RPBE+D3 run on Li8SiGeO8 [No. 38] (remark: doubtful: it includes the strain energy of another functional's geometry) finished: mixing enthalpy with respect to Cmcm Li4GeO4 and Cmcm Li4SiO4 = 1.336 meV atom⁻¹